Computed values

We ran r2SCAN+DMFT at 600 K with a fixed double counting, paramagnetic, with an assumed rate for phonons on Co7As in P-6m2 (double counting: fixed, bands: r2scan, kelvin: 600) and found that its DMFT resistivity at 600 K is 59 μΩ-cm and its DMFT Seebeck coefficient at 600 K is -1 uV/K.
When FeGaMn₂ in Imm2 is calculated with r2SCAN+DMFT at 600 K with a fixed double counting, paramagnetic, with an assumed rate for phonons, the DMFT resistivity at 600 K is 158 μΩ-cm and the DMFT Seebeck coefficient at 600 K is -1 uV/K.
When Al₃GeMn₂ in C2 (double counting: fixed, bands: r2scan, kelvin: 600) is calculated with r2SCAN+DMFT at 600 K with a fixed double counting, paramagnetic, with an assumed rate for phonons, the DMFT resistivity at 600 K is 310 μΩ-cm.
When B₁₆CaDy₃Mn₄ in Pm (double counting: fixed, bands: r2scan, kelvin: 600) is calculated with r2SCAN+DMFT at 600 K with a fixed double counting, paramagnetic, with an assumed rate for phonons, the DMFT resistivity at 600 K is 238 μΩ-cm.
When As₃GaMn₂Sr in R3m (double counting: fixed, bands: r2scan, kelvin: 600) is calculated with r2SCAN+DMFT at 600 K with a fixed double counting, paramagnetic, with an assumed rate for phonons (remark: with mostly assumed scattering), the DMFT resistivity at 600 K is 968 μΩ-cm and the S(600 K) from paramagnetic DMFT is -23 uV/K.
We ran r2SCAN+DMFT at 600 K, paramagnetic, with an assumed rate for phonons on OV in Pm3̄m (double counting: following, bands: r2scan, kelvin: 600) (remark: with mostly assumed scattering) and found that its DMFT resistivity at 600 K is 54 μΩ-cm.
When Fe₇Mn₆ in R3̄m is calculated with r2SCAN+DMFT at 600 K with a fixed double counting, paramagnetic, with an assumed rate for phonons, the DMFT resistivity at 600 K is 112 μΩ-cm and the DMFT Seebeck coefficient at 600 K is -6 uV/K.
When Cu₃LaO₄ in Pm3̄n (double counting: following, bands: r2scan, kelvin: 600) is calculated with r2SCAN+DMFT at 600 K, paramagnetic, with an assumed rate for phonons (remark: with mostly assumed scattering), the DMFT resistivity at 600 K is 133 μΩ-cm and the DMFT Seebeck coefficient at 600 K is 2 uV/K.
When Mg₂MnO₈Ti₃ in R3̄m (double counting: following, bands: pbesol, kelvin: 600) is calculated with PBEsol+DMFT at 600 K, paramagnetic, with an assumed rate for phonons (remark: with mostly assumed scattering), the DMFT resistivity at 600 K is 359 μΩ-cm and the DMFT Seebeck coefficient at 600 K is -75 uV/K.
When FeMnN₂ in P4̄m2 (double counting: fixed, bands: r2scan, kelvin: 600) is calculated with r2SCAN+DMFT at 600 K with a fixed double counting, paramagnetic, with an assumed rate for phonons (remark: with mostly assumed scattering), the DMFT resistivity at 600 K is 88 μΩ-cm.
When Fe₄Te₅ in P2/c (double counting: fixed, bands: r2scan, kelvin: 600) is calculated with r2SCAN+DMFT at 600 K with a fixed double counting, paramagnetic, with an assumed rate for phonons, the DMFT resistivity at 600 K is 447 μΩ-cm and the S(600 K) from paramagnetic DMFT is -21 uV/K.
When Mn4Al3Si5 in P4mm (double counting: fixed, bands: r2scan, kelvin: 600) is calculated with r2SCAN+DMFT at 600 K with a fixed double counting, paramagnetic, with an assumed rate for phonons (remark: with mostly assumed scattering), the DMFT resistivity at 600 K is 438 μΩ-cm.
When Co₈Fe₄Ga₃Ge in R3̄m is calculated with r2SCAN+DMFT at 600 K with a fixed double counting, paramagnetic, with an assumed rate for phonons, the DMFT resistivity at 600 K is 195 μΩ-cm and the S(600 K) from paramagnetic DMFT is -25 uV/K.
We ran r2SCAN+DMFT at 600 K with a fixed double counting, paramagnetic, with an assumed rate for phonons on NaDy3Mn4B16 in Pm (double counting: fixed, bands: r2scan, kelvin: 600) and found that its DMFT resistivity at 600 K is 330 μΩ-cm.
We ran r2SCAN+DMFT at 600 K, paramagnetic, with an assumed rate for phonons on LiNi₃O₄ in Pm3̄m (double counting: following, bands: r2scan, kelvin: 600) and found that its DMFT resistivity at 600 K is 284 μΩ-cm.
When BaO₈Ru₂ in C2/m is calculated with r2SCAN+DMFT at 600 K, paramagnetic, with an assumed rate for phonons, the DMFT resistivity at 600 K is 615 μΩ-cm and the DMFT Seebeck coefficient at 600 K is -37 uV/K.
When O₆Ru₂Ti in P2₁/c (double counting: following, bands: r2scan, kelvin: 600) is calculated with r2SCAN+DMFT at 600 K, paramagnetic, with an assumed rate for phonons, the DMFT resistivity at 600 K is 201 μΩ-cm.
When Cu2GaO4 in R-3m (double counting: following, bands: r2scan, kelvin: 600) is calculated with r2SCAN+DMFT at 600 K, paramagnetic, with an assumed rate for phonons (remark: with mostly assumed scattering), the DMFT resistivity at 600 K is 145 μΩ-cm.
We ran r2SCAN+DMFT at 600 K with a fixed double counting, paramagnetic, with an assumed rate for phonons on Ni₈Pd in I4/mmm (double counting: fixed, bands: r2scan, kelvin: 600) (remark: with mostly assumed scattering) and found that its DMFT resistivity at 600 K is 23 μΩ-cm.
When V7Fe17Ga8 in I4mm (double counting: fixed, bands: r2scan, kelvin: 600) is calculated with r2SCAN+DMFT at 600 K with a fixed double counting, paramagnetic, with an assumed rate for phonons, the DMFT resistivity at 600 K is 838 μΩ-cm.
We ran r2SCAN+DMFT at 600 K with a fixed double counting, paramagnetic, with an assumed rate for phonons on B₄MnNd in Pbam (double counting: fixed, bands: r2scan, kelvin: 600) and found that its DMFT resistivity at 600 K is 195 μΩ-cm.
We ran r2SCAN+DMFT at 600 K with a fixed double counting, paramagnetic, with an assumed rate for phonons on Fe₉HoSc₂ in R3̄m and found that its DMFT resistivity at 600 K is 105 μΩ-cm.
We ran r2SCAN+DMFT at 600 K with a fixed double counting, paramagnetic, with an assumed rate for phonons on Ga₂Ge₆MnRu₄ in I4₁22 (double counting: fixed, bands: r2scan, kelvin: 600) and found that its DMFT resistivity at 600 K is 554 μΩ-cm.
We ran r2SCAN+DMFT at 600 K with a fixed double counting, paramagnetic, with an assumed rate for phonons on K5Fe8Te10 in I4/m (double counting: fixed, bands: r2scan, kelvin: 600) and found that its DMFT resistivity at 600 K is 711 μΩ-cm and its S(600 K) from paramagnetic DMFT is -41 uV/K.